formula & space group & system & functional & remark & result \\
\hline
AlMn$_{3}$Ta$_{2}$ & P4/mmm, no. 123 & -3.6% biaxial strain in the (110) plane, other dimensions held & r²SCAN & - & electronic DOS in a window of about ±0.2 eV centered on the Fermi energy 0.594 states/eV per atom; spin polarisation in the vicinity of the Fermi level -24.32 %; maximum atom-resolved spin moment 2.193 μ_B \\
Fe$_{4}$MgTi & F$\bar{4}$3m, no. 216 & +1% uniaxial strain along [111] & SCAN+rVV10 & doubtful & electronic DOS in a window of about ±0.2 eV centered on the Fermi energy 0.758 states/eV per atom; spin polarisation in the vicinity of the Fermi level -25.08 %; maximum atom-resolved spin moment 2.036 μ_B \\
Ag$_{3}$Au$_{2}$Ni$_{4}$ & C2/m, no. 12 & - & r²SCAN & - & electronic DOS in a window of about ±0.2 eV centered on the Fermi energy 0.887 states/eV per atom; spin polarisation in the vicinity of the Fermi level -62.80 %; maximum atom-resolved spin moment 0.620 μ_B \\
BaGe$_{2}$IrPt & I$\bar{4}$m2, no. 119 & - & DFT-LDA & - & electronic DOS in a window of about ±0.2 eV centered on the Fermi energy 0.426 states/eV per atom \\
Co$_{2}$Ga$_{3}$Ta$_{3}$ & P$\bar{6}$2m, no. 189 & - & TPSS & - & electronic DOS in a window of about ±0.2 eV centered on the Fermi energy 0.862 states/eV per atom \\
InNSc$_{2}$ & R$\bar{3}$m, no. 166 & - & GAM & - & electronic DOS in a window of about ±0.2 eV centered on the Fermi energy 0.551 states/eV per atom; Fermi-surface average of v$_{F}$ 4.233 10⁵ m/s \\
NiSi & C2/m, no. 12 & - & optB88-vdW & - & electronic DOS in a window of about ±0.2 eV centered on the Fermi energy 0.321 states/eV per atom \\
AlGaZn$_{2}$ & C2/m, no. 12 & -1.2% biaxial strain in the (001) plane & r²SCAN & doubtful: the k-mesh, or the interpolation on it, may be too coarse & electronic DOS in a window of about ±0.2 eV centered on the Fermi energy 0.258 states/eV per atom; Fermi-surface average of v$_{F}$ 14.90 10⁵ m/s \\